1. MgGaSnN₃ (space group No. 9), neutral vacant gallium site (Vac_Ga), relative to the pure elements, supercell of 36 atoms: r2SCAN meta-GGA E_form 7.6 eV
2. rutile VO₂ (space group No. 136), (001) facet, 4.2-Å-thick slab: DFT-LDA (remark: doubtful: it includes the strain energy of another functional's geometry) surface formation energy 1.9 J/m^2
3. Na₄OI₂ (space group No. 139), (100) facet, 4.6-Å-thick slab: DFT (PBEsol) surface formation energy 0.3 J/m^2
4. YSiO (space group No. 166): HISS calculated direct gap E_g,dir 1.750 eV
5. half-Heusler MgPdSb, (110) facet, 6.6-Å-thick slab: HISS DOS within ~0.2 eV of E_F 0.593 states/eV per atom
6. Pt₄Ag₅ (space group No. 139), neutral vacant platinum site (Vac_Pt), 27-atom simulation cell, Ag-rich chemical potentials: r2SCAN meta-GGA E_form 0.8 eV
7. MgCdZnSe3 (space group P63mc): MACE-MPA-0 (machine-learned potential) (remark: without LO-TO splitting) highest-frequency Γ mode without LO–TO splitting 294 cm⁻¹
8. Nb₂FeGa₃ (space group No. 194), (101̄0) facet, 8.7-Å-thick slab: HISS calculated VBM–CBM gap 0.0 eV
9. CoRhAs₂ (space group No. 11), (010) facet, 5.3-Å-thick slab: DFT (PBEsol) calculated VBM–CBM gap 0.0 eV
10. RbMo3Se3 (space group P63/m), (0001) surface, 4.5 Å film: r²SCAN+D3(BJ)-ATM valence band maximum below the vacuum level 4.4 eV
11. NbW₄ (space group No. 87): r²SCAN+SOC DOS within ~0.4 eV of E_F 0.377 states/eV per atom
12. Ca₂ScBiO₆ (space group No. 14), arsenic-on-bismuth substitution (As_Bi), on 1 of 4 sublattice sites: r2SCAN meta-GGA energy of substitution -1.4 eV